Within PET-OMAD-S (machine-learned potential), an In dopant on a Mo site (site 1 of 3) in hexagonal TiMoN2 (space group P-6, no. 174) (on 1 of 9 sublattice sites) is found to have an energy of substitution of 3.38 eV.
Within PBEsol, Mg substituting for Zn (next to 5 Pt and 1 Zn) in Pt3Zn3Ge2 (space group Pm) (1 in 12) is found to have an energy of substitution of -0.55 eV.
A Si dopant on a Bi site (site 1 of 3) in monoclinic Bi3V3N8 (space group Pm, no. 6) (on 1 of 6 sublattice sites) was studied in PET-OMat-S (machine-learned potential), where its energy of substitution equals -2.09 eV.
An Ag dopant on a Cd site in tetragonal CdAl2Te4 (space group I4_1/amd, no. 141) (on 1 of 4 sublattice sites) was studied in PBE, where its energy of substitution equals 0.91 eV.
A Cl dopant on an O site (site 3 of 3) in orthorhombic chromium trioxide (CrO3) (space group Ama2, no. 40) (on 1 of 24 sublattice sites) was studied in r2SCAN+rVV10 (remark: doubtful), where its energy of substitution equals 1.79 eV.
Within RPBE, an Ir dopant on a Fe site in pyrite iron disulfide (on 1 of 8 sublattice sites) (remark: doubtful: it includes the strain energy of another functional's geometry) is found to have an energy of substitution of 0.43 eV.
Ti substituting for Ta in Ta2WRu (space group P4/mmm) (1 in 16) was studied in PBEsol, where its energy of substitution equals -0.40 eV.
Within r2SCAN+D3(BJ), an As dopant on a S site (next to 3 Zr) in trigonal ZrPtS2Se2 (space group P3m1, no. 156) (on 1 of 8 sublattice sites) is found to have an energy of substitution of 2.45 eV.
O substituting for C (next to 2 Nb and 4 Ta) in TaNbC2 (space group Pmm2) (1 in 16) was studied in SevenNet-0 (machine-learned potential), where its energy of substitution equals -2.78 eV.
An I dopant on a Te site in wurtzite magnesium telluride (space group P6_3mc, no. 186) (-0.5% biaxial strain in the (0001) plane, 1/18 doping) was studied in PBE+D3 (remark: doubtful: it includes the strain energy of another functional's geometry), where its energy of substitution equals 1.38 eV.
A N dopant on an O site (site 3 of 6) in trigonal CuZnO2 (space group P3m1, no. 156) (on 1 of 18 sublattice sites) was studied in r2SCAN+D3(BJ)-ATM, where its energy of substitution equals 4.02 eV.
A Sn dopant on a Sb site in rhombohedral BiSbSe3 (space group R3m, no. 160) (on 1 of 7 sublattice sites) was studied in PBE+D3(BJ) (remark: doubtful), where its energy of substitution equals -0.18 eV.
A Ce dopant on a Si site (site 1 of 2) in monoclinic GeSi2N4 (space group P2_1/m, no. 11) (on 1 of 8 sublattice sites) was studied in PBEsol, where its energy of substitution equals 2.94 eV.
Hg substituting for Al (site 1 of 2) in Sc3GaAl2N6 (space group P1) (1 in 4) was studied in LDA (remark: doubtful: it includes the strain energy of another functional's geometry), where its energy of substitution equals 6.24 eV.
A Sb dopant on a Te site (site 2 of 6) in trigonal HfZrSeTe3 (space group P3m1, no. 156) (on 1 of 18 sublattice sites) was studied in PBE+D3(BJ), where its energy of substitution equals 1.31 eV.
Au substituting for Mg in MgScGaO4 (space group R3m) (1 in 4) was studied in MACE-MPA-0 (machine-learned potential), where its energy of substitution equals 7.02 eV.
Within PBEsol, an In dopant on a Ge site in hexagonal CaHgGeSe3 (space group P-6, no. 174) (on 1 of 6 sublattice sites) (remark: doubtful: it includes the strain energy of another functional's geometry) is found to have an energy of substitution of -0.57 eV.
Br substituting for S in ZrSnSSe3 (space group P3m1) (1 in 4) was studied in LDA, where its energy of substitution equals -0.17 eV.
Within r2SCAN, a S dopant on a N site in trigonal Hf3CN2 (space group P-3m1, no. 164) (on 1 of 8 sublattice sites) (remark: doubtful) is found to have an energy of substitution of 2.81 eV.
A Pd dopant on a Pt site (site 2 of 3) in trigonal Pt3NiAl6 (space group P3m1, no. 156) (on 1 of 9 sublattice sites) was studied in MACE-MPA-0 (machine-learned potential), where its energy of substitution equals 0.58 eV.
A Bi dopant on a S site in cubic gold(I) sulfide (Au2S) (space group Pn-3m, no. 224) (on 1 of 8 sublattice sites) was studied in PET-OMat-S (machine-learned potential), where its energy of substitution equals 2.13 eV.
Within WC, a Ti dopant on a Zr site in tetragonal SiZrO4 (space group I-4m2, no. 119) (ε_biaxial = -3.6%, strain plane (001) in the ordered-cell basis, doping level 1/5) (remark: doubtful: it includes the strain energy of another functional's geometry) is found to have an energy of substitution of 0.44 eV.
Within SevenNet-l3i5+D3(BJ) (machine-learned potential), Mg substituting for Al in GaAlN2 (space group R3m) (1 in 7) is found to have an energy of substitution of 2.55 eV.
Within optB88-vdW, a C dopant on an As site (site 2 of 5) in monoclinic InGa4As5 (space group Cm, no. 8) (on 1 of 15 sublattice sites) (remark: doubtful: it includes the strain energy of another functional's geometry) is found to have an energy of substitution of 2.17 eV.